Simulation summary

| compound | space group | measured | functional | E_form [eV per atom] |
|---|---|---|---|---|
| CuAl | P6/mmm | CuAl (C2/m): formation enthalpy -9.8 kcal/mol (298 K) | SOGGA | -0.12 |